{"compound": "VFeCoGe", "space_group": "F-43m", "system": "using the VFeCoSi cell parameters", "method": "r²SCAN", "density of electronic states g(E) within roughly 0.2 eV on either side of the Fermi level [states/eV per atom]": 0.304, "average vF [10⁵ m/s]": 2.306, "spin polarisation near the Fermi level [%]": 90.04, "highest spin magnetic moment among all atomic sites [Bohr magnetons]": 1.203}
{"compound": "Ba2ErSbO6", "space_group": "Fm-3m", "method": "WC", "density of electronic states g(E) within roughly 0.2 eV on either side of the Fermi level [states/eV per atom]": 1.585, "spin polarisation near the Fermi level [%]": -100, "highest spin magnetic moment among all atomic sites [Bohr magnetons]": 2.839}
{"compound": "Co4Si", "space_group": "I4/m", "system": "-1% uniaxial strain along [001]", "method": "GGA-PBEsol", "density of electronic states g(E) within roughly 0.2 eV on either side of the Fermi level [states/eV per atom]": 1.310, "spin polarisation near the Fermi level [%]": -44.00, "highest spin magnetic moment among all atomic sites [Bohr magnetons]": 1.076, "E(ε) − E(0) [meV per atom]": 0.577, "uniaxial tensile stress (negative in compression) [GPa]": -1.923}
{"compound": "TaCo2B2", "space_group": "I4/mmm", "system": "-2.25% biaxial strain parallel to (110)", "method": "AM05", "density of electronic states g(E) within roughly 0.2 eV on either side of the Fermi level [states/eV per atom]": 0.548, "E(ε) − E(0) [meV per atom]": 22.65, "mean biaxial stress (tension positive) [GPa]": -17.75}